ordered In0.5Al0.25Ga0.25As (Pm), (1,1) superlattice
functional: HSE
computed band gap: 1.14 eV

InSbSeTe2, sheet
functional: HSE06@PBE
remark: doubtful
E_vac − E_CBM: 4.62 eV

GeZrO4 (Pc)
functional: r²SCAN
remark: doubtful
effective mass of electrons: 0.96 m0

ordered Si0.375Ge0.375Sn0.25 (Pm), (1,1) superlattice
functional: rSCAN
DOS within ~0.4 eV of EF: 0.077 states/eV per atom

ordered Sn0.5Si0.25Ge0.25C (P-4m2), (1,1) superlattice
functional: WC
mean atomic volume: 13.4 Å³/atom

SnZnTe2, nanosheet, bilayer, parallel stacking, Te over Zn
functional: PBEsol+D3
remark: doubtful
E_vac − E_CBM: 5.36 eV

NaBiTeSe (P3m1), (1,1) superlattice
functional: GGA-PBE
direction-averaged hole mass mh (harmonic mean): 0.308 m0
frequency of the highest optical mode at Γ in the computed cell: 194.8 cm^-1

GeSb2Se4, nanosheet, two stacked monolayers, same orientation, selenium above deeper-lying selenium
functional: rev-vdW-DF2
remark: doubtful
workfunction: 5.80 eV

ZrSSe (P3m1)
functional: rev-vdW-DF2
VRH shear modulus G: 25.61 GPa
Hill-averaged Young's modulus: 62.55 GPa
elastic tensor component C11: 126.0 GPa
elastic tensor component C12: 26.18 GPa
elastic tensor component C13: 10.24 GPa
elastic tensor component C33: 42.15 GPa

Bi2Te3, nanosheet
functional: HSE
computed Eg^dir: 1.821 eV

C, nanosheet
functional: WC
workfunction: 4.58 eV

CdNiS2 (P3m1)
functional: LDA
remark: doubtful: it relaxed to a cell whose proportions differ from the given one's by over 8%
E_f: -0.42 eV atom⁻¹